Simulation summary

With r2SCAN+rVV10, we obtain for lone yttrium adatom on suspended monolayer 1H-WS2 with one oxygen dopant replacing an S atom of the upper face (saddle-point geometry for through-sheet diffusion) a minimum Y–S distance of 2.62 Å and a distortion energy of the sheet of 9.99 eV.